First-principles data

DFT-PBEsol predicts that the (10$\bar{1}$0) surface of rhombohedral sodium azide (film 10.5 angstroms in thickness) has a surface energy of 0.42 J m-2.
MACE-MPA-0 (machine-learned potential) gives PtIn4Ga [P4/mmm] a bulk modulus K of 52 GPa.
DFT-PBEsol gives Ta incorporated on the Ti sublattice ($\mathrm{Ta_{Ti}}$) (8-fold site) in Ti$_{4}$WRu$_{3}$ [P4/mmm, No. 123] (substitution level 1/16) a density of electronic states g(E) within roughly 0.4 eV on either side of the Fermi level of 0.537 states/eV per atom.
r2SCAN+SOC predicts that the (10-10) surface of Ca3Bi2Sb [P63/mcm] (14.3 Å film) (remark: doubtful) has a work function φ of 3.60 eV.